First-principles data

orthorhombic SnSiGe₂ [Pmm2]; DFT-PBE (remark: without LO-TO splitting); top optical phonon 338 cm-1